First-principles data

ordered PdGe0.5Si0.5 [#123] by DFT-PBE (remark: doubtful) → cell parameter a 3.046 Å, c lattice constant 6.640 Å